First-principles data

Q: What does DD-RSH-CAM give for Lu2Cu2S2TeSe [Cm]?
A: The calculated minimum direct band gap is 2.083 eV.

Task: estimate the DFT (r2SCAN) result for RuCo2Ni2 [R-3m] ((0001) plane strained biaxially by +1.6%).
Answer: frequency of the lowest Γ-point optical mode (negative values denote imaginary frequencies) 79.69 cm^-1

Q: What does PET-OMat-S+D3(BJ) (machine-learned potential) give for AgZn2InSe4 [I-42m] ((001) plane strained biaxially by -3%)?
A: The frequency of the lowest Γ-point optical mode (negative values denote imaginary frequencies) is 34.17 cm^-1.

Q: What does WC give for Mg2Zn2SnGeO8 [C2/m]?
A: The atomic volume is 11.1 A^3/atom.

Task: estimate the MS1 result for SrBa2Br5Cl [Cm].
Answer: calculated band-gap energy 5.29 eV

Task: estimate the HISS result for Zr2Se [P63/mmc].
Answer: DOS near EF (about ±0.2 eV) 0.382 states/eV per atom

Task: estimate the HSE06+D3(BJ) result for Ba2CuZn [R3m].
Answer: frequency of the lowest Γ-point optical mode (negative values denote imaginary frequencies) 39.73 cm^-1

Q: What does LDA+U give for SrAu2O2 [I41/amd]?
A: The calculated band-gap energy is 0.98 eV.

Q: What does PET-OMAD-S (machine-learned potential) give for Mg4Ag3PtSb4 [P-43m]?
A: The transverse wave speed cT in a polycrystalline solid is 1.728 km s⁻¹ and the θD from elastic constants is 206.6 K.

Q: What does PET-MAD-S 1.6 (machine-learned potential) give for Zn2MgAl2 [I4/mmm]?
A: The formation enthalpy is -0.04 eV per atom.

Q: What does DFT (r2SCAN) give for Zn4S2SeTe [I-4]?
A: The me* is 0.16 m₀.

Task: estimate the DFT (PBEsol) result for AlInS3 [Cc].
Answer: atomic volume 26.6 A^3/atom

Task: estimate the hybrid DFT (HSE06) result for RbMg4Bi3 [P4/mmm] (remark: doubtful).
Answer: me* 0.36 m₀

Task: estimate the DFT (PBEsol) result for Li2ZnSiTe4 [I-42m].
Answer: frequency of the lowest Γ-point optical mode (negative values denote imaginary frequencies) 47.20 cm^-1

Q: What does MACE-MPA-0 (machine-learned potential) give for Ta2Mn2Ir3Rh [Fmmm]?
A: The atomic volume is 14.8 A^3/atom.

Task: estimate the DFT (r2SCAN) result for La2CoSn [R3m].
Answer: frequency of the lowest Γ-point optical mode (negative values denote imaginary frequencies) 81.42 cm^-1

Task: estimate the SG4 result for La2Rh4ZnIn5 [Cmmm] (remark: doubtful: it includes the strain energy of another functional's geometry).
Answer: formation enthalpy -0.46 eV per atom

Q: What does hybrid DFT (HSE06) give for Cs4Au3Ag [Pmm2]?
A: The formation enthalpy is -0.19 eV per atom.

Task: estimate the DFT (r2SCAN) result for ErFe2Si2 [I4/mmm] ((001) plane strained biaxially by -2%) (remark: doubtful: it relaxed to a cell whose proportions differ from the given one's by over 8%).
Answer: DOS near EF (about ±0.2 eV) 1.291 states/eV per atom, spin polarisation in the vicinity of the Fermi level -68.91 %, highest spin magnetic moment among all atomic sites 2.698 μ_B, ΔE vs. the undeformed cell 45.47 meV per atom and mean in-plane stress σ∥ (positive = tensile) -3.626 GPa

Task: estimate the PET-OMat-S (machine-learned potential) result for CdSiBi2 [I-42d] (-1% uniaxial strain along [100]) (remark: without LO-TO splitting).
Answer: top zone-centre optical mode 281 cm^-1

Q: What does rVV10 give for hexagonal GST-147 [P-3m1] (uniaxial ε_[1-100] = +2.4%, ε⊥ = 0)?
A: The frequency of the lowest Γ-point optical mode (negative values denote imaginary frequencies) is -46.31 cm^-1.

Q: What does TPSS give for SrPtGeSi2 [Fmm2]?
A: The atomic volume is 19.3 A^3/atom.

Measurements on unstrained MgSe (zinc blende, F-43m) find a band gap of 4.05 eV (300 K).
Q: What does M06-2X give for wurtzite magnesium selenide ((11-20) plane strained biaxially by +0.75%)?
A: The calculated band-gap energy is 5.76 eV.

Q: What does DFT (PBEsol) give for CaInN [P4/nmm] (on the lattice of SrInN)?
A: The DOS near EF (about ±0.2 eV) is 0.146 states/eV per atom.